Calculated properties

We ran DFT (LDA) on a vanadium dopant on a silicon site in CsCl-type FeSi (1 in 16) (remark: doubtful: the average over energy may be far from the value at the Fermi level itself, and can even change the other way) and found that its DOS near E_F (about ±0.4 eV) is 0.691 states/eV per atom.

We ran DFT-r2SCAN on a (110) slab of tetragonal Pd5ZrSc4 (space group P4/mmm) (6.8 Å film) and found that its work function Φ is 3.65 eV.